MgTiF₆ (space group R3̄) | r2SCAN+U+rVV10 | D_calc: 3.13 g/cm^3 | decomposition energy ΔE_d (compound minus competing phases): -58 meV atom⁻¹
BeCdSi₂As₄ (space group I4̄), temperature: 300, mass of: Cd, mass: 65.4 | Boltzmann equation in r2SCAN, with Cd's mass set to 65.4 | off-diagonal share of the phonon thermal conductivity at 300 K from r2SCAN Boltzmann transport with one atomic species assigned a different mass: 0.00 % | four-phonon contribution to the total scattering rate of heat-carrying phonons at 300 K with one element's mass modified (BTE, r2SCAN): 10.0 % | phonon mean free path at 50% cumulative lattice thermal conductivity at 300 K (BTE, r2SCAN, one element's mass changed): 249.6 nm | lattice thermal conductivity along the a axis at 300 K from the Boltzmann transport equation in r2SCAN with the atomic mass of one element changed: 23.03 W/m-K | κ_l,b (300 K, BTE, r2SCAN, mass substitution on one element): 23.03 W/m-K | phonon thermal conductivity in the c direction at 300 K from the BTE with r2SCAN force constants and one element assigned a different mass: 19.31 W/m-K